At the LDA level, Au1 F6 K1 in R-3, rhombohedral (remark: doubtful) shows a conduction-band effective mass of 5.56 m₀. According to PBEsol, Cd4 Pb1 Se1 Te4 in R3m, rhombohedral has a conduction-band effective mass of 0.28 m₀. At the r2SCAN level, Be1 Cd5 Te6 in R3, rhombohedral shows a conduction-band effective mass of 0.12 m₀. According to r2SCAN, Cd1 Ga4 Sb4 Se1 in R3m, rhombohedral has a conduction-band effective mass of 0.03 m₀. According to PBEsol, Cd3 S1 Te3 Zn1 in P3m1, trigonal (remark: doubtful: the gap is so narrow that the bands may be inverted) has a conduction-band effective mass of 0.06 m₀. At the GAM level, Be1 Cd3 S3 Te1 in R3m, rhombohedral shows a conduction-band effective mass of 0.17 m₀. At the r2SCAN level, Al1 K3 P2 in Ibam, orthorhombic shows a conduction-band effective mass of 0.25 m₀. According to PBEsol, Li2 Nb3 O16 Ta3 in C2, monoclinic has a conduction-band effective mass of 1.48 m₀. At the r2SCAN+D4 level, Al1 Ga1 Mg3 S6 in R3m, rhombohedral shows a conduction-band effective mass of 0.40 m₀. According to r2SCAN, O4 Si1 Ti1 in I-4m2, tetragonal (remark: doubtful) has a conduction-band effective mass of 1.13 m₀. At the HSE06 level, Be1 Mg2 Se1 Te3 Zn1 in Amm2, orthorhombic shows a conduction-band effective mass of 0.19 m₀. According to HSE06, Al5 As5 Ga1 Sb1 in P3m1, trigonal has a conduction-band effective mass of 0.12 m₀. According to rVV10, WMo3Te8 in Imm2 (remark: doubtful) has a conduction-band effective mass of 0.53 m₀. According to MS2, Ge4 Si1 Sn1 in Imm2, orthorhombic (remark: doubtful: the gap is so narrow that the bands may be inverted) has a conduction-band effective mass of 0.13 m₀. At the r2SCAN level, Al2 Cu2 Se5 Zn1 in Cm, monoclinic shows a conduction-band effective mass of 0.15 m₀. At the r2SCAN level, Cu2 Ga2 S1 Te3 in C2, monoclinic shows a conduction-band effective mass of 0.10 m₀. According to r2SCAN, Ag2 H6 Ir1 Na1 in Fm-3m, cubic has a conduction-band effective mass of 0.60 m₀. At the r2SCAN level, Ag1 Ga2 Li1 Te4 in I-4, tetragonal shows a conduction-band effective mass of 0.16 m₀. According to MVS, Cs4 F3 I1 in Pm-3m, cubic has a conduction-band effective mass of 0.49 m₀. At the r2SCAN level, Ag1 Se2 Y1 in P-421m, tetragonal shows a conduction-band effective mass of 0.38 m₀. According to r2SCAN+D3(BJ), LaHSe2 in P21/m has a conduction-band effective mass of 1.35 m₀. According to TPSS, Hg1 Mg1 S2 in I-42d, tetragonal has a conduction-band effective mass of 0.19 m₀. According to LDA, CaHfIrAl in F-43m has a conduction-band effective mass of 0.85 m₀. At the LDA level, Ba1 Ca2 Sr1 Te6 Zn2 in Amm2, orthorhombic shows a conduction-band effective mass of 0.34 m₀.